Computed values

| compound | space group | method | energy above the hull (EAH) [meV per atom] | crystallographic density D_x [g/cm³] | formation energy with SOC [eV/atom] |
|---|---|---|---|---|---|
| Fr2AgBiI6 | Fm-3m | r²SCAN+rVV10 | 11 | 5.80 | -0.948 |